gas-phase dissociation BH2(NEtMe) → BH2 + NEtMe by ωB97M-V//ωB97X-D3(BJ) (remark: not checked against measurements) → bond dissociation energy (BDE) at 0 K 5.65 eV
reaction Ni(CH3N(CH3)CH2C(CH3)O)(dmap)* → Ni(dmap)* + CH3N(CH3)CH2C(CH3)O* on Ni/Si-terminated NiSi(111), dmap: 1-dimethylamino-2-propoxide by harmonic transition-state theory on rev-vdW-DF2 (remark: this method missed its lab check on barriers; the saddle has no imaginary mode on a rigid slab; the surface itself rearranges; further bonds break past the saddle) → log10 k_fwd (s⁻¹) at 200 °C 9.9, log10 k_fwd (s⁻¹) at 300 °C 10.5, log10 k_fwd (s⁻¹) at 400 °C 11.0, log10 of the reverse rate coefficient in s⁻¹ per surface site at 300 °C, for unit coverages of the reacting species -5.5
a-InGaZnO (In:Ga:Zn = 5:1:6), In atom (bonded to 5 O; 3.86 Å from the defect) at an O vacancy (charge 0; the missing O was bonded to 1 In and 3 Zn; nearest metals In at 1.5 Å, Zn at 1.8 Å, Zn at 1.9 Å, Zn at 2.6 Å and Zn at 3.0 Å) by r²SCAN (remark: not checked against measurements; a learned potential made the glass; with the core hole its sign may differ) → initial-state In 1s core-level shift (CLS) from the mean In binding energy in the defect-free film 0.08 eV, In 1s binding energy shift without final-state effects, relative to the same atom in the absence of the defect 0.05 eV
a free-standing (100) film of 6 cation layers cut from antipolar orthorhombic (Pbca) Hf0.5Zr0.5O2, indexed on a 10.0 × 5.2 × 5.1 Å cell, Hf and Zr in alternate planes, with 2 H2O taken up on each face per 27 Å² cell by r2SCAN+rVV10 (remark: not checked against measurements) → surface stress f along the 5.06 Å cell axis (f > 0 for tension) -1.18 N/m, surface stress f⊥ (perpendicular to the 5.06 Å cell edge, positive for tension) -1.96 N/m, magnitude of the surface stress fxy (x along the 5.06 Å cell edge) 0.00 N/m
the aqueous cleavage of the Si-O bond of Si(OH)3-OPO(OH)2 (a cluster model of phosphosilicate glass) by HF, 3 further explicit waters, etchant at 1 mol/L, associative path by ωB97M-V/SMD//B3LYP-D4 (remark: this method missed its lab check) → activation free energy at 25 °C (largest rise from the reactants or any earlier minimum) 34.2 kJ/mol, log₁₀(k_TST/s⁻¹) per bond (25 °C, [etchant] = 1 M) 6.8, common logarithm of the per-bond second-order rate constant k2 in L mol⁻¹ s⁻¹ (Eyring theory, 25 °C, infinite dilution) 8.2
fluorine incorporated in place of oxygen in the amorphous In₂O₃ network, O site, d(O–In) = 2.10, 2.18, 2.21, 2.22 Å in the pristine structure by r²SCAN (remark: a learned potential made the glass; not checked against measurements; one site in one model; in a larger cell the conduction band may take its electrons; includes a lasting rearrangement of the glass) → (1−/1+) level's depth below the conduction band minimum -1.10 eV
aqueous [HfCl5(H2O)]⁻, octahedral, singlet by ωB97M-V/SMD//B3LYP-D4 with no outer waters → net atomic charge of hafnium from intrinsic atomic orbitals 1.17 e, mean IAO partial charge on the Cl ligands -0.48 e, net charge of the inner-sphere water molecule in the intrinsic atomic orbital basis 0.21 e, q_IAO(most positive H) 0.448 e
surface reaction CH₃C(O)CHC(O)CH₂O_ads → CH₃C(O)CHC(CH₂)O_ads + O_ads on single-crystal Cu(111) by rev-vdW-DF2 → C-O separation at the saddle point for the dissociating bond 2.26 angstrom, abs(ν_imag) at the TS, rigid slab 181 cm-1, net QTAIM charge on the adsorbate in the transition state -1.70 e, ZPE correction to the forward barrier -0.09 eV
O-O dimer formed by self-trapped holes (peroxide, defect charge +2) in an amorphous oxide with cation ratio In:Ga:Zn = 1:1:4, within a few Å of an O site at EV, original Zn–O bond distances 1.93/1.98/2.00/2.04 Å by HISS (remark: a learned potential made the glass; not checked against measurements, and a related check on crystals missed; a single hole may be bound too weakly; one site in one model; a lower form of another sort isn't counted) → effective U of the defect -0.76 eV
amorphous In-Ga oxide (In:Ga = 1:1), Ga atom (bonded to 4 O at 1.77 to 1.90 Å), defect-free, quenched sample 4 by LAK on r2SCAN geometries (remark: such values missed their lab check; a learned potential made the glass) → quadrupole interaction constant C_Q of the ⁷¹Ga nucleus -21.8 MHz
GaAs (gallium arsenide) (#216), Ga-on-As substitution in the Ga core of the 90° partial dislocation (Shockley type), Burgers vector 1/6⟨112⟩, line along ⟨110⟩, glide plane (111), core structure: glide set, with the double-period reconstruction, one defect per 16.0 Å of line by r²SCAN (remark: not checked against measurements) → core-site defect level (+2/0) above bulk Ev 0.30 eV, ε(+1/0) − E_VBM in the bulk 0.05 eV, ε(0/-1) − E_VBM in the bulk 0.21 eV, ε(-1/-2) − E_VBM in the bulk 0.52 eV
silicon-rich hydrogenated amorphous silicon nitride (SiN:H) with 13% H (modelled as Si52N56H16), reaction Si-N + HF → Si-F + H-N of one molecule with one Si-N bond, at one 1.75 Å bond picked as typical, with the attacked Si bonded to 1 H and 3 N, and the leaving N to 3 Si at angles of 108° and 125° to the bond, with the molecule beside it, before it reacts by r2SCAN+rVV10 (remark: the glass is a bond-switching model) → Bader charge on the attacked Si atom 3.00 e, QTAIM charge of the leaving N atom -2.32 e, Bader charge on the F atom of the molecule -0.80 e, transferred-H Bader charge 0.72 e
anatase-type TiO₂ with Ce occupying 4 of the Ti sites in 8 formula units, single quasirandom supercell with P21 symmetry at zero stress by r2SCAN+rVV10 (remark: not checked against measurements; the anatase cell is probably only metastable; the anatase cell is partly reconstructed) → ⟨Ce–X⟩ bond length 2.251 angstrom, effective number of neighbours coordinating cerium 5.9, ⟨Ti–X⟩ bond length 1.912 angstrom, effective number of neighbours coordinating titanium 4.9
3-layer stack of α-In2Se3 (fourfold side down) in AbBcA BcCaB CaAbC stacking, anion positions in capital letters, lowest atomic plane first by r2SCAN+rVV10 (remark: not checked against measurements; rough, as the gap is nearly or fully closed) → V_2 − V_1 (mean electrostatic potential at each layer's atoms, layers numbered from the bottom) -861.8 mV, areal density of electrons transferred upward from layer 1 to layer 2 -11.37 ×10¹² cm⁻², V_3 − V_2 (mean electrostatic potential at each layer's atoms, layers numbered from the bottom) -840.3 mV, areal density of electrons transferred upward from layer 2 to layer 3 -12.06 ×10¹² cm⁻²
Ni-site S at the commensurate NiAl(110)/TaN(0001) heterointerface, with TaN in the WC structure type and Ta-terminated, solute substitution for Ni at a distance of 0.6 Å from the interface plane, one solute per 1.51 nm², 13:20 surface-cell coincidence, 16.1° rotation, strain on TaN 1.5% and -0.6% by r²SCAN (remark: not checked against measurements; an idealized interface, with no sites tried inside the TaN) → impurity segregation energy with respect to a substitutional lattice site in bulk NiAl (negative if bound) -1.90 eV
ligand-transfer intermediate in the gas-phase reaction WOCl₄ + AlH(CH₃)₂ → WH(O)Cl₃ + Al(CH₃)₂Cl, S = 0, new bonds formed and old bonds not yet broken by PBE0-D3(BJ)//ωB97X-D3(BJ) (ωB97X-V for some structures) (remark: not checked against measurements) → enthalpy relative to the separated reactants at 298 K -102.1 kJ/mol
4H-silicon carbide (#186), complex of interstitial F and a Si monovacancy, 4H polytype, charge -2, spin 1/2, on the quasi-cubic site of Si, about Cs symmetry, nucleus: C with 4 Si at 1.87 to 1.90 Å, 2.94 Å from the atom with the most spin, mean of 2 alike by r2SCAN on HSE06 geometries (remark: in a test radical the isotropic part was over 25% off the all-electron value) → isotropic ¹³C hyperfine coupling constant 6.50 MHz, dipolar part of the ¹³C hyperfine interaction, (A∥ − A_iso)/2 1.57 MHz
hydroxylated monoclinic ZrO₂(1̄11) facet bearing 4.5 bridging OH groups per square nanometer, MoCl5 adsorbed on a full inhibitor layer of acetylacetone (enol) (bound by Hacac + OH* → C5H7O2* + H2O; 3.0 per nm²), 10 Pa gas pressure, 1.33 nm² cell by transition-state theory on r2SCAN+rVV10 (remark: not checked against measurements; the adsorbed precursor is ionized, so this holds only at about one per cell; with estimated vibrations) → log₁₀ of the equilibrium fractional surface coverage of the undissociated molecule at 400 °C, reactions excluded -8.2
H loss from adsorbed NH₂NH to give NHNH* and H* on β-Mo₂N(001) with Mo/N termination by rev-vdW-DF2 (remark: not checked against measurements) → reaction energy with each species adsorbed separately -0.75 eV
gas-phase ligand exchange Cu(hfac)(vtms) + AlH3 → CuH(vtms) + AlH2(hfac), hfac: hexafluoroacetylacetonate, vtms: vinyltrimethylsilane, SiC5H12 by r2SCAN-D4//ωB97X-D3(BJ) (remark: not checked against measurements) → singlet TS enthalpy at 298 K with respect to the isolated reactants (step 2 of 2) -138.9 kJ/mol
clean TiN(100) surface, surface Ti atom (bonded to 5 N, and to C of the adsorbate; level with the adsorbate-free surface's top heavy atom) beside intact adsorbed acetone, surface coverage 0.86 nm⁻² by r2SCAN+rVV10 → minimum bond distance r_min(Ti–N) 2.12 angstrom, d_max(Ti–N) 2.18 angstrom, length of the Ti-C bond to the adsorbed species 2.26 angstrom
rhombohedral indium monoselenide, B replacing Se, site 3a, first coordination shell 3 × In, average site–In distance 2.65 Å by HSE06 → dNN(B–In) at q = 0 2.25 angstrom, displacement of B from the lattice site in charge state 0 1.55 angstrom, dNN(B–In) at q = -1 2.22 angstrom, displacement of B from the lattice site in charge state -1 1.43 angstrom
vapor-phase H₂O addition to WOCl₄ producing W(OH)₂Cl₄ by ωB97X-D3(BJ) → ΔS‡(298 K, 1 bar) relative to separated reactants on the singlet surface -145.3 J/(mol K), vibrational zero-point component of Δ‡H on the singlet PES referenced to the separated reactants -1.1 kJ/mol
a-InGaZnO (In:Ga:Zn = 3:1:2), O atom (bonded to 2 In, 1 Ga and 1 Zn; 3.76 Å from the defect) at an O vacancy holding one H (charge +1; as H on metal; the missing O was bonded to 3 In and 1 Ga; nearest metals In at 2.0 Å, In at 2.2 Å, In at 2.3 Å, Ga at 2.8 Å and Zn at 3.2 Å) by LAK on r2SCAN geometries (remark: such values missed their lab check; a learned potential made the glass) → ¹⁷O C_Q -0.95 MHz